Simulation summary

At the SCAN level, rock-salt SrTe(001) surface (13.4 Å thick layer) shows an ionization energy of 4.73 eV.
At the PBE+D3(BJ) level, a (001) film of SrH2 (with a thickness of about 14 Å) shows an ionization energy of 4.20 eV.